Computed values

COTe [R3m, No. 160] was studied in vdW-DF2, where its mean atomic volume equals 29.4 A^3/atom. Within PET-OMat-S (machine-learned potential), RbVS2O8 [C2/m, No. 12] is found to have a mean atomic volume of 15.5 A^3/atom. Within DFT (r2SCAN), VMo2 [P-3m1] is found to have a density of electronic states g(E) within roughly 0.2 eV on either side of the Fermi level of 0.541 states/eV per atom, an average Fermi velocity of 6.361 10⁵ m/s and an E − E(I4/mmm) of 13.55 meV/atom. Within DFT (r2SCAN), CaCrCoC2 [I-4m2] (spins parallel) (remark: doubtful) is found to have a net spin moment of 0.25 μB per atom. Within r2SCAN+D3(BJ), Ga2Te2ClBr [P-1] (P-1 order with 50% unlike pairs) is found to have a density of 4.405 g/cm³, a mean nearest-neighbour (NN) spacing of 2.369 Å, a unit-cell parameter a of 9.674 Å, a lattice constant b of 9.700 Å and a c lattice constant of 10.30 Å. Within hybrid DFT (HSE06), K2Te5 [C2/m, No. 12] is found to have a formation energy from the elements of -0.58 eV per atom. BiPOS2 [P4/nmm, No. 129] (3 GPa) was studied in r2SCAN+D3(BJ), where its unit-cell parameter a equals 3.690 Å, its c lattice constant equals 12.71 Å, its density equals 6.144 g/cm³, its mean nearest-neighbour (NN) spacing equals 2.259 Å, its shortest bond length from S to its first coordination sphere equals 2.062 Å and its maximum distance from S to its first-shell neighbors equals 2.616 Å. trigonal Se was studied in r2SCAN+D3(BJ), where its polycrystalline shear modulus in the Voigt-Reuss-Hill approximation equals 10.90 GPa, its Young's modulus E in the Hill approximation equals 27.53 GPa, its E − E(P3221) equals 0.00 meV/atom and its Hill-averaged Poisson ratio equals 0.263. As measured, it has a shear modulus of 9.2 GPa (hexagonal, 300 K, Voigt-Reuss-Hill average of measured single-crystal constants), a Young's modulus of 23.4 GPa (hexagonal, isotropic average from single-crystal elastic constants, ultrasonics) and a Poisson's ratio of 0.27.